DFT results

We ran r2SCAN+rVV10 on BaAg₂SiTe₂S₂ (space group Fmm2, no. 42) and found that its hole effective mass along b is 0.34 m₀, its hole effective mass along the a axis is 0.56 m₀ and its hole effective mass along c is 0.81 m₀.
When CaYMgGa (space group F4̄3m, no. 216) is calculated with r²SCAN, the cell volume per atom is 25.4 Å3/atom.
We ran r2SCAN+rVV10 on LaInBr4 (space group R-3m) and found that its energy separation ΔE to the next valence band is 1.09 eV.
When HgAu₂F₈ (space group P4/mcc, no. 124) is calculated with r²SCAN, the first-order pressure coefficient of the electronic gap is 36.1 meV/GPa, the calculated ∂Eg/∂(ln V) is -0.82 eV, the calculated volume deformation potential of the minimum direct band gap is -0.82 eV and the bulk modulus (K) is 22.7 GPa.
When CuInTiS3 (space group Cmcm) is calculated with r²SCAN, the E_form is -0.93 eV atom⁻¹.
We ran r2SCAN+rVV10 on Cs₂TaI₂Cl₄ (space group I4/mmm, no. 139) and found that its tantalum site moment is 0.55 Bohr magnetons.
We ran r²SCAN on K₄RuH₆ (space group R3̄c, no. 167) and found that its E above hull is 17 meV atom⁻¹, its atomisation energy per atom is 2.44 eV atom⁻¹ and its volumetric mass density is 2.29 g/cm^3.
We ran r²SCAN on Rh₂Ge (space group Pnma, no. 62) and found that its Rh 4d partial density of states at the Fermi level per eV per Rh atom is 1.07, its Ge 4s partial density of states at the Fermi level per eV per Ge atom is 0.030 and its Ge 4p partial density of states at the Fermi level per eV per Ge atom is 0.15.